- cubic ZrTaV$_{4}$ in F-43m, cubic: r2SCAN+rVV10 electronic density of states near the Fermi level (within about 0.4 eV) 1.625 states/eV per atom
- trigonal NiAuSnSb in P3m1, trigonal, (11-20) surface plane, 8.2 Å slab: optB86b-vdW (remark: doubtful: it includes the strain energy of another functional's geometry) E$_{surf}$ 1.01 J/m^2
- BiSeBr in P3m1: LDA hole conductivity effective mass (directional harmonic mean) 0.700 m0
- tetragonal Sc$_{2}$NbPt$_{9}$ in P4/mmm, tetragonal, nickel dopant on a platinum site (Ni$_\text{Pt}$) (site 2 of 4), 1 of 18 replaced: PET-OMat-S (machine-learned potential) substitution energy 0.72 eV
- cubic Ba$_{2}$UMnO$_{6}$ in Fm-3m, cubic, neutral manganese-on-uranium antisite (Mn$_\text{U}$), calculated in a cell of 40 atoms: GGA-PBEsol calculated E$_{LUMO}$ − E$_{HOMO}$ 0.000 eV
- monoclinic Ag$_{2}$SiTe$_{3}$ in Cm, monoclinic, mercury dopant on a silver site (Hg$_\text{Ag}$), 1 of 12 replaced: HSE06 (remark: doubtful) substitution energy 0.85 eV
- HfTaSSe3 in Pm, sheet, 1 layer: r2SCAN+D3(BJ) E$_{f}$ -1.20 eV/atom
- tetragonal Ti$_{8}$Ta in I4/mmm, tetragonal, (110) surface plane, 12.2 Å slab: r²SCAN electronic density of states near the Fermi level (within about 0.2 eV) 1.913 states/eV per atom
- cubic Cs$_{2}$PtF$_{6}$ in Fm-3m, cubic, copper dopant on a platinum site (Cu$_\text{Pt}$), 1 of 4 replaced: r²SCAN (remark: doubtful: the moment doesn't fit the electron count, so bands are partly filled on this k-mesh) total spin moment m$_{s}$ of the cell 1.548 μ_B, largest single-site spin moment (m$_{max}$) 0.896 μ_B
- monoclinic MgIn$_{2}$ in C2/c, monoclinic: HSE06 (remark: doubtful: it includes the strain energy of another functional's geometry) E$_{f}$ -0.08 eV/atom
- orthorhombic Ga$_{3}$NPAs in Imm2, orthorhombic: PET-OMAD-S+D3(BJ) (machine-learned potential) bulk modulus B$_{0}$ 102 GPa
- rhombohedral ScZr$_{4}$Ni$_{5}$Sn$_{5}$ in R3m, rhombohedral, neutral tin vacancy defect (Vac$_\text{Sn}$) (site 3 of 5), 45-atom cell, μ$_{i}$ = μ$_{i}$(pure element): PET-OMAD-S (machine-learned potential) defect formation energy 4.82 eV
- tetragonal CoPd$_{12}$In$_{3}$ in P4/mmm, tetragonal, neutral palladium vacancy defect (Vac$_\text{Pd}$) (site 3 of 5), 32-atom cell, μ$_{i}$ = μ$_{i}$(pure element): r²SCAN (remark: doubtful: it includes the strain energy of another functional's geometry) defect formation energy 0.99 eV
- orthorhombic AgAsS in Pnma, orthorhombic, (001) surface plane, 5.9 Å slab: HISS (remark: doubtful: it includes the strain energy of another functional's geometry) E$_{surf}$ 0.88 J/m^2
- Y4Ni3Bi8 in P-4m2, neutral Ni vacancy (site 3 of 3), 30-atom cell, from the pure elements: LDA (remark: doubtful: it includes the strain energy of another functional's geometry) defect formation energy 0.36 eV
- tetragonal SrAg$_{3}$Ga$_{4}$ in P4/mmm, tetragonal: LDA electronic density of states near the Fermi level (within about 0.4 eV) 0.399 states/eV per atom